First-principles data

Pd2AuCu4 in Cmcm, orthorhombic was studied in MS-B86bl (remark: doubtful: it includes the strain energy of another functional's geometry), where its E_form equals -0.09 eV atom⁻¹.